{"compound": "TaIrNiAl", "space_group": "P4mm", "method": "DFT-PBEsol", "K0 [GPa]": 233}
{"compound": "ordered Mg₀.₇₅Zn₀.₂₅O", "space_group": "Pm3̄m", "method": "PBEsol+D3(BJ)", "computed minimum vertical band gap [eV]": 3.500}